Computed values

Task: estimate the Stillinger-Weber (force field) result for Cd₄S₂SeTe in Amm2, orthorhombic.
Answer: K0 54 GPa

Q: What does r²SCAN give for the (010) AgCuNiSn surface in Ama2, orthorhombic (13.4 Å film)?
A: The E_surf is 0.86 J m-2.

Task: estimate the r²SCAN result for a neutral Al vacancy (site 3 of 3) in Sc3Ga2Al3N8 in P3m1 (64-atom cell).
Answer: computed widest DOS gap near the Fermi level EF 1.099 eV and computed ε(lowest unoccupied) − ε(highest occupied) 0.176 eV

Task: estimate the r²SCAN result for the (100) B₄HfTi surface in I4̄m2, tetragonal (8.0 Å film).
Answer: computed E_gap 0.00 eV